RPBE//r2SCAN+rVV10 predicts that the reaction Pb (adatom) + Si (top layer) → Pb (top layer) + Si (adatom) (incorporation of an adatom) on adsorbate-free Si(001)-(2×1) strained biaxially by −3.0% in the surface plane (2.22 nm² simulation cell) (remark: not checked against measurements) has an energy change on incorporation (negative if favorable) of 0.47 eV.